Computed values

1. CrMn<sub>3</sub>Pd<sub>12</sub> [P4/mmm]: r²SCAN electron occupation of the 3d subshell per chromium atom 4.8, centre of gravity of the occupied Cr 3d states with respect to the Fermi energy -1.87 eV, electron occupation of the 3d subshell per manganese atom 5.4, centre of gravity of the occupied Mn 3d states with respect to the Fermi energy -3.10 eV, electron occupation of the 4d subshell per palladium atom 9.4, centre of gravity of the occupied Pd 4d states with respect to the Fermi energy -2.71 eV